Task: estimate the r2SCAN meta-GGA result for Li2KP2 (I4/mmm, No. 139).
Answer: formation energy -0.60 eV/atom

Q: What does PBEsol, for one domain at 0 K give for AuEr3GeS7 (P63, No. 173)?
A: The size of the longitudinal piezoelectric coefficient d along c is 22.9 pC/N.